DFT results

At the r2SCAN level, Zr₃C₂Bi₂ in R3̄m, #166 shows a ρ_calc of 8.34 g/cm3, an energy relative to competing phases of -32 meV atom⁻¹, a cohesive energy (E_coh) of 6.04 eV per atom and a DOS at E_F of 0.22 per eV per atom. According to r²SCAN+rVV10, AlCsTe₂ in I4/mcm, #140 has a ρ_calc of 4.72 g/cm3, an energy relative to competing phases of 20 meV atom⁻¹ and a cohesive energy (E_coh) of 3.36 eV per atom. At the r²SCAN+rVV10 level, Ta4HgSe2 in I4/mmm shows a ρ_calc of 12.74 g/cm3, an energy relative to competing phases of 7 meV atom⁻¹, a cohesive energy (E_coh) of 6.09 eV per atom and a DOS at E_F of 0.57 per eV per atom. According to r2SCAN, Li7Co8C32O32I in R3m has a ρ_calc of 1.87 g/cm3 and a cohesive energy (E_coh) of 5.61 eV per atom. At the PBEsol level, K2MgSnSe2S2 in P-421m shows a ρ_calc of 3.57 g/cm3 and an energy relative to competing phases of 27 meV atom⁻¹. According to r2SCAN, Al₅Mg₁₉Ba₆ in F4̄3m, #216 has a ρ_calc of 2.76 g/cm3, a cohesive energy (E_coh) of 2.15 eV per atom and a DOS at E_F of 0.497 per eV per atom. According to r2SCAN, BeAl2C2 in I-4 has a ρ_calc of 2.76 g/cm3 and a cohesive energy (E_coh) of 5.24 eV per atom. According to r2SCAN, PbSi2O5 in Pnma has a ρ_calc of 4.88 g/cm3, an energy relative to competing phases of 37 meV atom⁻¹ and a cohesive energy (E_coh) of 5.87 eV per atom. According to r²SCAN+rVV10, V₃CuO₈ in P1̄, #2 has a ρ_calc of 3.93 g/cm3, an energy relative to competing phases of 40 meV atom⁻¹ and a cohesive energy (E_coh) of 5.73 eV per atom. At the r²SCAN+U level, CsBa7Cu4(AsO4)7(SO4) in Pm shows a ρ_calc of 4.41 g/cm3. According to r²SCAN+U, NiTiP₂O₈ in Pnnm, #58 has a ρ_calc of 3.80 g/cm3 and an energy relative to competing phases of 37 meV atom⁻¹. At the r2SCAN level, Cu₂Pd₃ in P4/mmm, #123 shows a ρ_calc of 10.90 g/cm3, an energy relative to competing phases of 12 meV atom⁻¹, a cohesive energy (E_coh) of 4.10 eV per atom and a DOS at E_F of 0.87 per eV per atom.